Calculated properties

| compound | case | method | remark | nearest-neighbor K-N distance (charge state 0) [angstrom] | off-center displacement of K (charge state 0) [angstrom] |
|---|---|---|---|---|---|
| cubic BN | potassium at the boron position (KB) | DFT (r2SCAN) | this charge state isn't settled | 1.81 | 0.51 |